DFT results

At the r2SCAN+U level, Ti2Sn(PO4)3 (R-3c) (remark: has imaginary modes; without LO-TO splitting) shows a highest optical phonon frequency at Γ of 1059 cm^-1.

According to r2SCAN, CuMnCr4S8 (F-43m) (remark: without LO-TO splitting) has a highest optical phonon frequency at Γ of 372 cm^-1.

At the r2SCAN+U level, AlCrO₆Sc₂ (R3) (remark: without LO-TO splitting) shows a highest optical phonon frequency at Γ of 699 cm^-1.

According to r2SCAN, InGa2CrS6 (C2/c) (remark: without LO-TO splitting) has a highest optical phonon frequency at Γ of 398 cm^-1.